| Formula | Symmetry | System | Functional | Result |
|---|---|---|---|---|
| intermetallic Co2Pt2Ni3 | C2/m, #12 | - | PET-OMat-S (machine-learned potential) | formation energy -0.07 eV per atom |
| intermetallic TiMoIr4Ag2 | P-4m2, #115 | - | PBEsol+DMFT | largest lasting moment of a d shell in the paramagnet 0.216 μB; largest instantaneous moment of a d shell 1.789 μB; mass enhancement of the quasiparticles 1.079 |
| chromium manganese iodide (CrMn2I6) | C2/m, #12 | +0.5% biaxial strain in the (001) plane | hybrid DFT (HSE06) | calculated band gap 1.98 eV |
| Cs2RbNbOF5 | I4mm, #107 | - | DFT (r2SCAN) | lattice constant a 6.671 Å; lattice constant c 9.351 Å; density 4.430 g/cm³; mean distance to the nearest neighbour 2.310 Å; shortest distance from O to its first shell of neighbours 1.781 Å; longest distance from O to its first shell of neighbours 1.781 Å |
| intermetallic Nb5Mn4Rh | P4/mmm, #123 | - | DFT-LDA | volume 13.9 Å³ per atom |
| intermetallic FeRh4AgGa2 | P4/mmm, #123 | - | SCAN+rVV10 | magnetic moment 0.60 μB per atom |
| intermetallic Sr2CdBi2 | Cmc21, #36 | - | hybrid DFT (HSE06) | calculated band gap 0.47 eV |
| CaGa2Po4 | I422, #97 | - | DFT (PBEsol) | volume 32.1 Å³ per atom |
| magnesium lead zinc telluride (Mg2PbZn2Te5) | R3m, #160 | - | MGGAC | calculated band gap 1.39 eV |
| CoPt3 | P4/nmm | - | BEEF-vdW | density of states within about 0.2 eV of the Fermi level 1.390 states/eV per atom; spin polarisation near the Fermi level -20.01 % |
| yttrium copper tin selenide (Y3CuSnSe7) | P63, #173 | - | CAM-B3LYP | calculated band gap 4.78 eV |
| tungsten boride (W2B3) | Cmcm, #63 | - | optB86b-vdW | density of states within about 0.2 eV of the Fermi level 0.406 states/eV per atom |